Simulation summary

C on O's site in monoclinic HfO2 (P21/c) (charge -2, on the O site with 4 Hf at 2.14 to 2.25 Å) was studied in r²SCAN (remark: such values missed their lab check, which had only other elements; the frozen core may make Hf's shifts 10 to 20% too large), where its hafnium 4f initial-state chemical shift in binding energy, referenced to the perfect lattice and averaged over the 2 atoms in the lower-valued of 2 distinct sets lying 2.1 Å from the centre of the defect equals -1.14 eV, its Hf 4f BE(defective) − BE(pristine), initial state only, single atom, higher-valued of 2 kinds of site at 2.1 Å from the defect centre equals -1.03 eV and its Hf 4f EB(defective) − EB(pristine) in the initial-state picture for an atom 2.2 Å from the defect centre equals -1.08 eV.